DFT results

According to r2SCAN meta-GGA, C at the Σ13 (431)[-111] symmetric tilt grain boundary in fcc Cu (one solute atom per 0.98 nm²) (remark: this method missed its lab check) has an E<sub>seg</sub>,min (from a bulk Cu interstitial site, negative if bound) of -0.85 eV.